First-principles data

Within RPBE//rev-vdW-DF2, the elementary step HCOOH* ⟶ HCOO* + H* on a Ru(10-15) surface precovered with 4-isopropyltoluene at 0.6 nm⁻² (1.69 nm² cell, cymene: p-cymene) (remark: the search may have missed a lower arrangement of the layer) is found to have a reverse activation barrier from the separately adsorbed products of 1.95 eV.
a single Hf atom adsorbed at a close-packed step of Mo(110) was studied in transition-state theory on PBEsol with r²SCAN+rVV10's prefactor (remark: the same calculation in r2SCAN+rVV10 missed its lab check on barriers), where its adatom jump rate per path on the terrace at 25 °C equals 1.3e+06 s⁻¹, its adatom jump rate per path on the terrace at 100 °C equals 2.1e+07 s⁻¹, its adatom jump rate per path on the terrace at 250 °C equals 4.9e+08 s⁻¹ and its adatom jump rate per path on the terrace at 400 °C equals 2.8e+09 s⁻¹.
Zn on Ga's site next to interstitial Li in β-Ga2O3 in C2/m (charge +1, spin 1/2, on the Ga site with 4 O at a mean 1.84 Å, about C1 symmetry, nucleus: Li with 4 O at 1.74 to 2.12 Å, 1 Ga at 2.27 Å and 1 Zn at 2.27 Å, part of the defect, 3.55 Å from the atom with the most spin) was studied in r²SCAN on HSE06 geometries, where its contact hyperfine coupling to the lithium-7 nucleus equals -0.17 MHz, its ⁷Li dipolar hyperfine coupling T (A∥ = a<sub>iso</sub> + 2T) equals 0.43 MHz, its ⁷Li quadrupolar coupling constant C<sub>Q</sub> equals -0.32 MHz and its N↑ − N↓ in the atom's Voronoi cell equals 0.000 electrons.
Within transition-state theory with Eckart tunneling on ωB97M-V//ωB97X-D3(BJ) (ωB97X-V for some structures), NiCl<sub>2</sub> + SiH<sub>2</sub>Cl<sub>2</sub> → Ni(SiHCl<sub>2</sub>)Cl + HCl (silylation, gas phase) (remark: not checked against measurements; needs a change of spin, so may be far slower; another path, which needs no crossing of spins, may set the rate) is found to have a log10 of the per-collision reaction probability for the singlet pathway at 100 °C in the high-pressure limit of -15.4, a log10 of the per-collision reaction probability for the singlet pathway at 200 °C in the high-pressure limit of -13.0, a log10 of the per-collision reaction probability for the singlet pathway at 300 °C in the high-pressure limit of -11.5 and a log10 of the per-collision reaction probability for the singlet pathway at 400 °C in the high-pressure limit of -10.3.
Within r²SCAN on r²SCAN+rVV10 geometries, a Mo atom (in Cl2Mo; bonded to 2 Cl, and to 3 O of the surface) of the adsorbed product of the step O-H* + (O)2MoCl3* → (O)3MoCl2* + HCl (earlier: MoCl5 binds at O-H and loses Cl as HCl, then the grafted group loses Cl as HCl to another O-H) on a-SiO<sub>2</sub> with OH coverage of 4.1 nm⁻² (areal coverage of 0.69 per square nanometer) (remark: one small patch, and a learned potential made the glass; the surface is metastable, as it has a lower form; the product may have lower forms) is found to have a ground-state partial charge on Mo from Bader analysis of 2.34 e, a Bader atomic charge q(Mo) in the core-hole final state, hole charge counted of 2.06 e, a ground-state μ<sub>spin</sub>(Mo) of 0.81 μ_B, a local spin magnetic moment on Mo in the core-hole state of 0.68 μ_B and a gain in QTAIM electron population of the adsorbate due to the core hole (exaggerates the charge transfer) of 0.72.
Tantalum substituting for zirconium complexed with an interstitial hydrogen atom (Ta<sub>Zr</sub>–H<sub>i</sub>) in monoclinic ZrO<sub>2</sub> (charge 0, atom: Ta with 1 H at 1.75 Å and 7 O at 1.96 to 2.31 Å, part of the defect) was studied in r²SCAN ΔSCF (remark: such values missed their lab check, which had only other elements; the frozen core may make Ta's shifts 10 to 20% too large), where its Ta 4f BE shift referenced to the tantalum-on-zirconium defect with charge +1 equals -1.01 eV, its initial-state contribution to the Ta 4f core-level shift relative to substitutional Ta on the Zr site in charge state +1 equals -0.90 eV and its final-state component of the Ta 4f CLS (vs. Ta_Zr with q = +1) equals -0.11 eV.
Within r2SCAN, heavily beryllium-doped BAs (F-43m, 1.1×10²¹ dopant atoms/cm³ on 3.12% of the boron sites) (neutral dopants in a periodic supercell, undoped r2SCAN lattice parameters, without SOC) (remark: not checked against measurements) is found to have an ε<sub>v</sub> − ε<sub>F</sub> of 0.377 eV and a depth of E<sub>F</sub> below the CB edge of 1.690 eV.
the reaction Zr(C<sub>2</sub>H<sub>4</sub>)Cl<sub>3</sub>* → ZrCl<sub>3</sub>* + C<sub>2</sub>H<sub>4</sub>* on Al-terminated D0₂₃-ZrAl<sub>3</sub>(110) was studied in optB88-vdW//rev-vdW-DF2 (remark: the same calculation in rev-vdW-DF2 missed its lab check), where its E<sub>a</sub> from the adsorbed reactant equals 1.12 eV.
Within BEEF-vdW on rev-vdW-DF2 geometries, an ordered monolayer of the phosphonic acid C6H6F9O3P (R-PO(OH)2 → RPO3H* + H*, R = 1H,1H,2H,2H-perfluorohexyl, H* on a surface anion) on bare monoclinic WO3(001) (3.69 molecules per nm², 2 per cell) (remark: not checked against measurements; protons moved, so the layer isn't quite the equation's product) is found to have an energy change per molecule on reaction of the gas with the uncoated surface (negative if energy is released) of -1.91 eV.
the reaction H<sub>2</sub>O* + O* → 2 OH* on Ir(111) precovered with 9.7 O per nm² (1.03 nm² of surface per periodic cell) was studied in rev-vdW-DF2 (remark: not checked against measurements; the layer rearranges into a higher form than its reference, and a lower one may exist; the search may have missed a lower arrangement of the layer), where its reaction energy E<sub>rxn</sub>, non-interacting separate adsorbates equals 0.12 eV.
The etch step (*GeH)(*Si)2Si(OH) + H2O(g) → (*Si)2Si(OH)2 + *GeH2 (H2O breaking the Si-Ge dimer bond) on Si<sub>0.5</sub>Ge<sub>0.5</sub>(100) with Si–Ge dimers carrying OH on Si and H on Ge, on alternate sides of the row (initial-state d(Si–O) = 1.66 Å, d(Si–Si) = 2.35, 2.37 Å, d(Si–Ge) = 2.47 Å, 1.22 nm² surface cell) was studied in HSE06-D3(BJ)//r²SCAN+rVV10 (remark: not checked against measurements; one random arrangement of the alloy), where its initial-state adsorption energy E<sub>ads</sub> (negative values indicate binding) equals -0.60 eV and its E(product) − E(separated reactants) equals -0.93 eV.
The recoil ejection of H from the surface of AlN(10-10) with a single OH on each outermost Al and a single H on each outermost N (outermost H coordinated to 1 O of the surface, kicked straight out along the normal, lateral cell area 0.93 nm², 0 K) was studied in r²SCAN+rVV10 on r²SCAN geometries (remark: not checked against measurements), where its unrelaxed removal energy of neutral H (all atoms fixed) equals 5.54 eV.
An O atom (bonded to 2 In and 2 Zn; 3.04 Å from the defect) at an O vacancy holding one H (charge -1; as H on metal; the missing O was bonded to 2 In and 2 Zn; nearest metals Zn at 1.8 Å, Zn at 2.0 Å, In at 2.1 Å, In at 2.6 Å and Zn at 3.8 Å) in amorphous InGaZnO4 was studied in r2SCAN (remark: such values missed their lab check; a learned potential made the glass; it may ionize in a larger cell; metals trap two of the electrons, and in HSE06 such forms are almost never as stable as charge +1), where its C_Q (e²qQ/h) of ¹⁷O equals -3.22 MHz and its electric-field-gradient (EFG) asymmetry η equals 0.18.
Within HSE06, rhenium substituting for zinc (ReZn) in zincite (ZnO) (charge +2, spin 3/2, about Cs symmetry, nucleus: Zn with 4 O at 1.94 to 1.99 Å, 3.55 Å from the atom with the most spin, mean of 2 alike) is found to have a ⁶⁷Zn quadrupolar coupling constant C<sub>Q</sub> of 13.6 MHz, an EFG asymmetry (V<sub>xx</sub> − V<sub>yy</sub>)/V<sub>zz</sub> of 0.04, a N↑ − N↓ in the atom's Voronoi cell of 0.014 electrons, a s-orbital spin population in the atom's PAW sphere of 0.005 electrons, a p-orbital spin population in the atom's PAW sphere of 0.005 electrons and a N<sub>d</sub>↑ − N<sub>d</sub>↓ in the atom's PAW sphere of 0.003 electrons.
Within LDA, a parallel CdCl<sub>2</sub>-on-HfSe<sub>2</sub> heterobilayer sliding from the AbC AbC to the AbC BcA configuration (stacking sequence read from the bottom up, capital letters denote anions, lattice-matched by strain) (remark: not checked against measurements) is found to have a unit cell length a of 3.698 Å, a change in the electrostatic potential step (top vacuum minus bottom vacuum) of -60.0 mV, a switchable 2D polarisation (half the magnitude of the change in vertical dipole per unit area) of 0.266 pC/m, a sliding barrier starting from the AbC AbC stacking configuration of 18.45 meV per unit cell, a sliding barrier normalized by interface area, out of AbC AbC stacking of 1.558 meV/Å² and a barrier to interlayer sliding from the AbC BcA stacking order of 6.40 meV per unit cell.
A Zn atom (bonded to 4 O; 2.77 Å from the defect) at an O vacancy (charge +2; the missing O was bonded to 1 Ga and 3 Zn; nearest metals Ga at 2.1 Å, Zn at 2.7 Å, Zn at 2.8 Å, Zn at 2.9 Å and Ga at 3.2 Å) in amorphous Ga-Zn oxide (Ga:Zn = 1:1) was studied in LAK on r²SCAN geometries (remark: such values missed their lab check; a learned potential made the glass; includes a lasting rearrangement of the glass), where its C_Q(⁶⁷Zn) equals -18.1 MHz.